Computed values

Li₇Pb₂ (P-3m1) by r2SCAN meta-GGA => elastic constant (C11) 64.4 GPa, elastic constant (C12) 15.3 GPa, elastic constant (C13) 1.5 GPa, elastic constant (C33) 67.7 GPa, elastic constant (C44) 16.1 GPa, elastic constant (C14) -8.6 GPa
Pb6Se5 (C2/m) by r²SCAN+rVV10 => states at the Fermi level per eV per atom of its element (Pb 6s) 0.008, states at the Fermi level per eV per atom of its element (Pb 6p) 0.10, states at the Fermi level per eV per atom of its element (Se 4p) 0.027
GeIrZn (P4/nmm), Mössbauer hyperfine parameters of 193Ir by r2SCAN meta-GGA => isomer shift against Ir metal (Ir) -0.75 mm/s
GePt₂Zr₂ (P4/mbm) by r2SCAN meta-GGA => elastic constant (C11) 187 GPa, elastic constant (C12) 157 GPa, elastic constant (C13) 138 GPa, elastic constant (C33) 224 GPa, elastic constant (C44) 59.5 GPa, elastic constant (C66) 64.0 GPa
ordered In₀.₅Ga₀.₅Bi (C2/m) by r²SCAN+rVV10 => elastic constant (C44) 23.7 GPa, elastic constant (C55) 19.9 GPa, elastic constant (C66) 22.6 GPa, elastic constant (C15) -9.7 GPa, elastic constant (C25) 4.3 GPa, elastic constant (C35) -3.0 GPa
O₅PSb (C2/c) by r2SCAN meta-GGA => calculated least direct gap with spin-orbit coupling 3.70 eV
Co₂F₆Mg (R3) by r²SCAN+U => largest spin moment within a sphere 2.65 μB
BePTa₂ (P2₁/m) by r2SCAN meta-GGA => plasma frequency 4.95 eV, rms Fermi velocity 5.41 ×10⁵ m/s, resistivity times mean free path 12.2 ×10⁻¹⁶ Ω m², lowest plasma frequency 3.99 eV, highest plasma frequency 5.43 eV, resistivity times mean free path along best axis 10.6 ×10⁻¹⁶ Ω m²
Ca₂Cu₂Sr (P4/mbm) by r2SCAN meta-GGA => reflectance (450 nm) 55 %, reflectance (550 nm) 63 %, reflectance (633 nm) 67 %, reflectance (650 nm) 67 %
Y3CrO6 (R-3) by r²SCAN+U => electron mass (in the ab plane) 6.9 m_e, electron mass (along c) 5.1 m_e
Rb₂B₁₀O₁₄(OH)₄·H₂O (P-1) by r2SCAN meta-GGA => distance to the next valence band 0.01 eV
Pm₃Rb₃Se₈Th (R-3m) by r²SCAN+rVV10 shifted to the HSE06 gap => refractive index at 589 nm (across c) 2.49, refractive index at 589 nm (along c) 2.27
CoGa₃Mg (Pnma) by r2SCAN meta-GGA => colour CIELAB (L*) 80, colour CIELAB (a*) -2, colour CIELAB (b*) -1, colour CIELAB (C*) 2
Br₈CeRb₂Sr (P2/m) by r²SCAN+rVV10 => formation energy -1.95 eV/atom
BrCrSe (P3m1) by r²SCAN+rVV10 => site moments (Cr) 2.95 μB, site moments (Se) -0.17 μB
Li5Sr2Ag5 (Pmmm) by r2SCAN meta-GGA => daylight through a 10 nm film 50 %, width of hyperbolic range 0.00 eV, mean interband ε2 from 800 to 2500 nm 35